Simulation summary

At the DFT-PBEsol level, In5Sn (C2/m) shows a lattice parameter a of 5.968 Å, a lattice parameter b of 9.405 Å, a unit cell dimension c of 6.127 Å, a ρ_calc of 7.439 g cm⁻³, an average distance from each atom to its closest neighbor of 3.128 Å and a β (conventional cell) of 115.9 °.
Experimentally, CdGa2O4 (spinel, Fd-3m) has a density of 6.62 g/cm³ (X-ray density). At the hybrid DFT (HSE06) level, CdGa2O4 (No. 111) shows a lattice parameter a of 4.353 Å, a unit cell dimension c of 5.230 Å, a ρ_calc of 5.292 g cm⁻³ and an average distance from each atom to its closest neighbor of 1.903 Å.
At the DFT (r2SCAN) level, Sc4TiO8 (C2/m) (-0.75% biaxial strain in the (010) plane) shows a lattice parameter a of 11.88 Å, a lattice parameter b of 3.120 Å, a unit cell dimension c of 10.05 Å, a ρ_calc of 3.777 g cm⁻³, an average distance from each atom to its closest neighbor of 1.990 Å and a shortest O–neighbor distance in the first coordination shell of 1.965 Å.
According to DFT (r2SCAN), In2Al3P2Sb3 (No. 160) (at a pressure of 1 GPa) has a lattice parameter a of 4.256 Å, a unit cell dimension c of 52.36 Å, a ρ_calc of 4.475 g cm⁻³, an average distance from each atom to its closest neighbor of 2.558 Å, a shortest Sb–neighbor distance in the first coordination shell of 2.625 Å and a largest Sb–ligand distance in the first coordination shell of 2.790 Å.
According to r2SCAN+D3(BJ), YHBr2 (No. 194) (under biaxial strain of +1.2% in the (0001) plane) has a lattice parameter a of 3.862 Å, a unit cell dimension c of 13.96 Å, a ρ_calc of 4.599 g cm⁻³, an average distance from each atom to its closest neighbor of 2.578 Å, a shortest Br–neighbor distance in the first coordination shell of 2.926 Å and a largest Br–ligand distance in the first coordination shell of 2.926 Å.
According to DFT (r2SCAN), V2NiSi2 (No. 71) has a lattice parameter a of 3.569 Å, a lattice parameter b of 4.894 Å, a unit cell dimension c of 7.142 Å, a ρ_calc of 5.772 g cm⁻³ and an average distance from each atom to its closest neighbor of 2.336 Å.
At the DFT (r2SCAN) level, PbSnSSe (No. 160) (at a pressure of 3 GPa) shows a lattice parameter a of 4.171 Å, a unit cell dimension c of 20.42 Å, a ρ_calc of 7.075 g cm⁻³, an average distance from each atom to its closest neighbor of 2.912 Å, a shortest Pb–neighbor distance in the first coordination shell of 2.950 Å and a largest Pb–ligand distance in the first coordination shell of 3.020 Å.
At the DFT (r2SCAN) level, SnSi2 (No. 74) shows a lattice parameter a of 4.055 Å, a lattice parameter b of 12.34 Å, a unit cell dimension c of 5.822 Å, a ρ_calc of 3.986 g cm⁻³, an average distance from each atom to its closest neighbor of 2.436 Å and a shortest Sn–neighbor distance in the first coordination shell of 2.596 Å.